PBEsol run on single adatom of W on Cu(111) with one quarter of its top-layer sites taken by Pd (remark: the same calculation in r2SCAN+rVV10 missed its lab check on metal adatoms; the added element's arrangement is assumed) finished: adatom adsorption energy, E_ads = E(slab+atom) − E(slab) − E(atom) = -3.833 eV
r2SCAN+rVV10 run on Ru(0001) covered by a quarter monolayer of hcp-hollow O in a (2×2) structure, band of the bend of CH bonded to two C and Ru (mixed with the C-C stretch of CH bonded to two C and Ru; the 4th highest in wavenumber of 7 such; 6 modes per cell) at the reacting site after the step RuCp2 → Ru(C5H5)* + C5H5*, cell covering 1.0 square nanometres (remark: such values missed their lab check in r2SCAN+rVV10; the product may have lower forms) finished: harmonic wavenumber of the lowest mode in the band = 1009 cm-1, highest harmonic frequency in the band = 1073 cm-1
r2SCAN+rVV10 run on bare monoclinic HfO2(-111), reaction H2 → H* + H* (dissociative adsorption), 1.31 nm² cell finished: energy of the slab's highest occupied state with respect to vacuum prior to reaction = -6.86 eV, lowest unoccupied orbital energy of the unreacted slab on the vacuum scale = -2.34 eV, change in the supercell dipole moment along the outward surface normal from the pre-reaction surface to the TS = -0.07 e Å
LAK on r2SCAN geometries run on a-In–Ga–Zn–O with cation ratio In:Ga:Zn = 1:1:4, Zn atom (bonded to 4 O; to 5 O without the defect; 2.28 Å from the defect) at an O vacancy (charge +2; the missing O was bonded to 1 In, 1 Ga and 2 Zn; nearest metals Zn at 2.1 Å, Zn at 2.3 Å, Ga at 2.3 Å, In at 2.6 Å and Ga at 2.9 Å) (remark: such values missed their lab check; a learned potential made the glass) finished: ⁶⁷Zn NMR quadrupolar coupling parameter C_Q = 15.7 MHz
PW6B95-D3(BJ)//ωB97X-D3(BJ) run on reactant complex of the gas-phase abstraction Mo((CH3)3CN)2Cl2 + SiCl3 → Mo((CH3)3CN)2Cl + SiCl4, in the doublet electronic state (remark: not checked against measurements) finished: relative enthalpy at 298 K (vs. separated reactants) = -41.4 kJ/mol
r²SCAN run on a-In-Zn-O (cation ratio In:Zn = 1:3), O atom (bonded to 2 In and 2 Zn; 3.86 Å from the defect) at an O vacancy (charge +2; the missing O was bonded to 1 In and 3 Zn; nearest metals Zn at 2.1 Å, Zn at 2.1 Å, In at 2.5 Å, Zn at 2.8 Å and In at 3.3 Å) (remark: not checked against measurements; a learned potential made the glass; without the cell's charged background, about 0.2 eV higher per unit of positive charge; with the core hole its sign may differ) finished: O 1s BE shift (initial state only) vs. mean O BE of the defect-free film = 0.05 eV, defect-induced initial-state shift in the O 1s binding energy of the same atom = -0.05 eV
PBEsol on HSE06 geometries run on alpha-quartz SiO2 (P3221), tin-magnesium pair (Sn_Si–Mg_Si), charge -1, spin 1/2, about C1 symmetry, nucleus: O with 2 Si at 1.61 to 1.63 Å, 4.64 Å from the atom with the most spin (remark: HSE06, which gave the structure, may spread the hole too far) finished: ¹⁷O A_iso = -0.76 MHz, uniaxial hyperfine constant b of the oxygen-17 nucleus (A∥ = a + 2b) = -5.78 MHz, ¹⁷O C_Q = -4.87 MHz, integrated spin magnetization in the atom's Voronoi volume = 0.033 electrons
HSE06 run on O vacancy with added S near the amorphous HfO2/amorphous InGaZnO4 interface, depth in a-HfO2 = 5.7 Å, relative to interface 1 (remark: one site in one model; the passivant doesn't stay bonded at the defect; its depth differs with its charge) finished: net spin moment, q = +5 = 1 μB, d_min of the S atom (bond to O, q = +5) = 1.518 angstrom, q_IAO(S), charge state +5 = 1.23 e, highest Hirshfeld atomic spin density, on S, q = +5 = 0.57 μB